DFT results

At the ωB97M-V/SMD//B3LYP-D4 level, the intermediate in the aqueous oxidation of the Si-H bond of Si(SiH3)(OH)2-H (a cluster model of silicon) by H2SO5 (3 further explicit waters, etchant at 1 mol/L, its parts already together, multistep oxidation; at this point: adduct) shows a Wiberg bond order (WBO) of the silicon–hydrogen bond to the leaving group of 0.88, an IAO partial charge of the central Si of 1.17 e and an IAO charge on the leaving H of -0.17 e.

According to ωB97M-V/SMD//B3LYP-D4, the transition state in the aqueous cleavage of the Si-H bond of Si(CH3)3-H (a cluster model of hydrogen-rich SiC or SiCO) by HF (3 further explicit waters, etchant at 1 mol/L, direct path with no adduct; at this point: Si-F forms, Si-H breaks and 4 H transfers) has a Wiberg bond order (WBO) of the silicon–hydrogen bond to the leaving group of 0.59, an IAO partial charge of the central Si of 1.33 e, an IAO charge on the leaving H of -0.35 e and a Wiberg bond order of the Si–F bond being formed of 0.31.

According to ωB97M-V/SMD//B3LYP-D4, the second transition state in the aqueous oxidation of the Si-H bond of Si(GeH3)(SiH3)2-H (a cluster model of SiGe) by H2O2 (3 further explicit waters, etchant at 1 mol/L, multistep oxidation; at this point: H-O forms, Si-H breaks and O-O breaks) has a Wiberg bond order (WBO) of the silicon–hydrogen bond to the leaving group of 0.70, an IAO partial charge of the central Si of 0.37 e and an IAO charge on the leaving H of -0.10 e.

At the ωB97M-V/SMD//B3LYP-D4 level, the first transition state in the aqueous cleavage of the Si-H bond of Si(SiH3)F2-H (a cluster model of silicon) by water (helped by NH3) (3 further explicit waters, etchant at 1 mol/L, associative path; at this point: Si-O forms and 2 H transfers) shows a Wiberg bond order (WBO) of the silicon–hydrogen bond to the leaving group of 0.86, an IAO partial charge of the central Si of 1.31 e, an IAO charge on the leaving H of -0.21 e and a Wiberg bond order of the Si–O bond being formed of 0.40.